compound; symmetry; case; theory; remark; result
orthorhombic Ag14SnGe; Amm2; neutral tin-on-silver antisite (site 4 of 7), 32-atom host supercell, chemical potentials taken from the elemental phases; HSE06 hybrid DFT; doubtful: it includes the strain energy of another functional's geometry; E_form 0.1 eV
Y3GaSe2; Immm; (010) surface, 14.4 Å film; r²SCAN+rVV10; -; average DOS within approximately ±0.2 eV of the Fermi level 0.246 states/eV per atom